DFT results

Rh4InSn6 in I-42m by WC => density of states within about 0.4 eV of the Fermi energy 0.387 states/eV per atom
cubic Cu3InTiSe4 (copper indium titanium selenide) in P-43m by r2SCAN => E_form -0.52 eV per atom
rhombohedral Be-Ni-Zn compound Be6NiZn in R-3m, Ga on the Be site (next to 10 Be, 1 Ni and 3 Zn), site fraction 1/24 by TM => density of states within about 0.4 eV of the Fermi energy 0.188 states/eV per atom
CaMg5La4 in P4/mmm by PBEsol => calculated energy band gap 0.00 eV
monoclinic lead(II) titanate in P21/m, neutral vacant Pb site, relative to the pure elements, supercell of 30 atoms by MACE-MPA-0 (machine-learned potential) => E_form 2.88 eV
orthorhombic WTlO4 (tungsten thallium oxide) in Cmmm by r2SCAN => density of states within about 0.4 eV of the Fermi energy 0.284 states/eV per atom
Hf4Ti2SiGe3 in Cm by rev-vdW-DF2 => density of states within about 0.4 eV of the Fermi energy 0.644 states/eV per atom
tetragonal Ti2NiSi2 (titanium nickel silicide) in P4/mbm by MS-B86bl => cell volume per atom 13.9 Å^3/atom
monoclinic In2Al2Ga4TeSe3S4 in Cm by rev-vdW-DF2 => E_form -0.62 eV per atom
Ga2Al3PAs4 in R3m, (11-20) surface, 6.0 Å film by r2SCAN => ionization potential 5.57 eV
tetragonal silver tetraiodocadmate in I-42m by r2SCAN => cell volume per atom 38.5 Å^3/atom
monoclinic Ca-Ni-Ga compound Ca3Ni2Ga4 in C2/m, (010) surface plane, d_slab = 8.6 Å by r2SCAN => work function φ 3.44 eV
Pb4SeTe2S in Cmmm by r2SCAN => Hill shear modulus 27.43 GPa, VRH Young's modulus 68.78 GPa, isotropic Poisson ratio (VRH) 0.254, speed of sound (longitudinal, polycrystalline) 3.260 km/s, polycrystalline transverse sound velocity 1.872 km/s, Θ_D (elastic) 195.6 K
cubic Tm-Al compound TmAl3 in Pm-3m by r2SCAN => net magnetic moment μ 0.38 μ_B/atom
Hf2TiCN2 in P-3m1, neutral Ti vacancy, 24-atom cell by optB88-vdW => density of states within about 0.4 eV of the Fermi energy 0.210 states/eV per atom
tetragonal YTaGe (yttrium tantalum germanide) in P4/nmm, (100) surface plane, d_slab = 10.0 Å by r2SCAN => average distance from each atom to its closest neighbor 2.800 Å, separation of the film's two opposite outermost atomic planes 8.217 Å, smallest interatomic separation 2.682 Å